Computed values

We ran r2SCAN molecular dynamics on the recoil ejection of GeCl3 from the surface of surface formed when 9.4 Cl atoms per nm² are added to clean Ge(100) with p(2×2) dimer buckling (recoil: 2.729 eV to whole GeCl$_{3}$, direction: outward normal, surface attachment: 1 Ge-Ge bond, depth of group's Ge below highest atom: 1.39 Å, cell: 1.28 nm², temperature: 0 K, one trajectory) (remark: may be off, as the trajectory didn't conserve energy well) and found that its z(34.08 fs) − z(0) for GeCl$_{3}$ is 0.560 Å, its z(69.81 fs) − z(0) for GeCl$_{3}$ is 1.05 Å, its z(114.46 fs) − z(0) for GeCl$_{3}$ is 1.53 Å, its z(185.91 fs) − z(0) for GeCl$_{3}$ is 2.00 Å and its z(315.41 fs) − z(0) for GeCl$_{3}$ is 2.51 Å.